First-principles data

PBE gives an isolated sheet of Hf₄Zr₂Se₇S₅ (remark: doubtful: it includes the strain energy of another functional's geometry) a mixing energy relative to isostructural Hf₂ZrS₆ and Hf₂ZrSe₆ sheets of -0.292 meV atom⁻¹.